Computed values

monoclinic PtSSe in C2/m, +2.4% biaxial strain in the (100) plane, other dimensions held by optPBE-vdW → lowest zone-center optical phonon frequency (negative if imaginary) 91.20 cm-1